Simulation summary

α-Al2O3 (R-3c), C on O's site next to C on O's site, in its lowest form at each charge by HSE06 (remark: not checked against measurements) -> V_rel (q = 0) 8.9 Å3
hexagonal gallium nitride, indium dopant on a gallium site complexed with a fluorine dopant on a nitrogen site, energetically preferred configuration in each charge state by DD-r²SCAN (remark: not checked against measurements) -> V_rel (q = 0) 10.8 Å3, dE_f/dε for biaxial strain in the (001) plane, tension positive, q = 0 -155 meV/%, strain sensitivity of the defect formation energy under [100] uniaxial tensile stress, signed minimum over orientations (q = 0) -89 meV/%, maximum ∂E_form/∂ε over orientations, uniaxial tension along [100] with lateral relaxation, charge state 0 12 meV/%
monoclinic hafnium oxide, oxygen vacancy defect complexed with a lutetium dopant on a hafnium site, energetically preferred configuration in each charge state by HSE06 (remark: not checked against measurements) -> V_rel (q = +1, EF = VBM) 3.6 Å3, charge-state +1 relaxation volume, Fermi level pinned to the conduction band edge 3.7 Å3, strain derivative of the defect formation energy, dE_f/dε, for biaxial tension in the (001) plane, q = +1, EF at the VBM -39 meV/%, rate of change of formation energy with axial tensile strain, stress applied along [100] only, charge +1, electron chemical potential at the valence band maximum 1 meV/%
tantalum (Im-3m), interstitial phosphorus atom, lowest-energy site, P coordinated by 6 Ta by r2SCAN (remark: rough, from a coarse k-mesh) -> Ω_rel 20.1 Å3